{"compound": "CsCl-type ruthenium monoaluminide", "method": "r²SCAN", "ρ(300 K) for 8 nm × 8 nm wire from r2SCAN [μΩ-cm]": 11.6}